Calculated properties

Within r²SCAN, O2PbSc (R-3m) is found to have a B_0 of 123 GPa.
Within r²SCAN+rVV10, an InN4NbZn2(112) slab (I-42m) (remark: may be polar) is found to have an E_surf of 2.02 J/m^2.
Within r²SCAN, Zr4As5 (P-3m1) is found to have a B_0 of 100 GPa.
Within r²SCAN, neutral v_O in GaO6Pd2 (P4_2/mnm) (under oxygen-rich conditions) is found to have a defect formation enthalpy ΔH_f of 1.25 eV.
Be2CdGe5As2Te2 (P-4m2) was studied in r²SCAN, where its E_f equals -0.20 eV per atom.
PtMoO4 (C2/c) was studied in r²SCAN, where its mean atomic volume equals 16.1 A^3/atom.
Ir2La3Y (R-3m) was studied in r²SCAN, where its E_f equals -0.67 eV per atom.
BaCGe (Cmcm) was studied in r²SCAN, where its net magnetization equals 0.00 μB/atom.
an AsPtSb(101) slab (Pnma) was studied in r²SCAN, where its E_surf equals 0.79 J/m^2.
an AlCa3O(210) slab (Pm-3m) was studied in r²SCAN, where its work function Φ equals 2.77 eV.
an ordered ZnSn0.5Si0.5As2(001) slab (I-42m) was studied in r²SCAN+rVV10 (remark: may be polar), where its E_surf equals 1.40 J/m^2.
Within r²SCAN, Al2Ni10Y5 (Cm) is found to have a net magnetization of 0.00 μB/atom.
Within r²SCAN, Be13C5N2 (R3m) is found to have a mean atomic volume of 6.8 A^3/atom.
a C2Hf4N3Ti2(10-1) slab (C2/m) was studied in PBEsol, where its E_surf equals 1.90 J/m^2.
Within r²SCAN, C2Sc3 (C2/m) is found to have a B_0 of 101 GPa.
Within HSE06, Ba3SiO4(O2) (C2/c) is found to have a calculated direct band gap of 5.55 eV and a bandgap calculated with spin–orbit coupling (SOC) of 5.55 eV.
Cs2O19S6 (P-1) was studied in r²SCAN+rVV10, where its B_0 equals 15 GPa.
CaTe (P6_3/mmc) was studied in r²SCAN+rVV10, where its net magnetization equals 0.00 μB/atom.
a Cu3O4(100) slab (C2/m) was studied in r²SCAN+U+rVV10, where its E_surf equals 0.82 J/m^2.
Within r²SCAN+rVV10, against HSE06's band edges, H_i in α-SeSn (Pnma) is found to have a donor energy level below the bottom of the conduction band of 0.12 eV, an acceptor ionisation energy (E_A − E_V) of 0.92 eV, a min(E_T − E_V, E_C − E_T) for the deepest defect level of 0.12 eV and a ΔE_form(H_i, q = +1) at the VBM of 1.03 eV.
InSe3 (P1) was studied in G0W0 with spin-orbit coupling, where its calculated band-gap energy equals 1.60 eV.
As2MoS (P-1) was studied in r²SCAN, where its E_f equals -0.43 eV per atom.
ordered TiGe1.5Si0.5 (C222_1) was studied in r²SCAN, where its density ρ equals 6.16 g/cm³, its energy relative to competing phases equals 77 meV atom⁻¹, its atomization energy per atom equals 4.69 eV per atom and its electronic DOS g(E_F) equals 0.35 per eV per atom.
Within r²SCAN+rVV10, CsHf12Te4Se4 (P4mm) (no spin) is found to have an E_f of -0.87 eV per atom.
Within r²SCAN+rVV10, Bi7Lu4PbTe18 (P-3m1) is found to have a modulus of rigidity of 14 GPa and an E-modulus of 37 GPa.
Ca8In2O11 (Cmcm) was studied in r²SCAN, where its B_0 equals 122 GPa.
Within HSE06, NiPb15S32 (C2) is found to have a mean atomic volume of 23.6 A^3/atom.
Within r²SCAN+rVV10, Na2PbSe3SnSrTe (R3m) is found to have a net magnetization of 0.00 μB/atom.
Within r²SCAN, In17Ir4Y19 (P4/m) (remark: the magnetic order is undecided) is found to have a net magnetization of 0.03 μB/atom.
Within r²SCAN+rVV10, neutral v_Ag in Ag6BiCs12Ta5Te24 (F222) (under silver-rich conditions) is found to have a defect formation enthalpy ΔH_f of 0.81 eV.
Within HSE06, Ge2LiNa23O36Si9 (P1) is found to have a calculated direct band gap of 5.12 eV, a bandgap calculated with spin–orbit coupling (SOC) of 5.12 eV, a density ρ of 2.64 g/cm³ and an energy relative to competing phases of 56 meV atom⁻¹.
scheelite-type AgO4Re was studied in r²SCAN, where its net magnetization equals 0.00 μB/atom.